DFT results

[TASK] PbSeS (P4/mbm), 1 + 1 superlattice: theoretical band gap E_g = 0.60 eV
[HSE] orthorhombic AlGaSSe2 (Pmm2), 2/2 SL: heat of formation = -0.87 eV atom⁻¹
[GGA-PBEsol] PtSe2 (Pa-3): density of electronic states g(E) within roughly 0.4 eV on either side of the Fermi level = 0.590 states/eV per atom
[GGA-PBEsol] tetragonal CaMgGeSiN4 (I-4), 1/1 SL: average electron effective mass = 0.30 m0
[MACE-MPA-0 (machine-learned potential)] orthorhombic WIrCo2 (Amm2): heat of formation = -0.16 eV atom⁻¹
[r²SCAN+D3(BJ)] trigonal Bi2Se2ICl (P3m1), 1/1 SL: crystallographic density D_x = 6.344 g cm⁻³, average nearest-neighbour interatomic distance = 2.926 Å, a = 4.163 Å, unit cell dimension c = 12.88 Å, mean I–neighbor distance (3 nearest neighbors) = 3.243 Å, mean Cl–neighbor distance (3 nearest neighbors) = 2.933 Å
[HSE] orthorhombic PtSnO (Pca2_1): theoretical band gap E_g = 1.35 eV
[GGA-PBEsol] CdHgTe2 (P3m1), 1 + 1 superlattice: K_0 = 41 GPa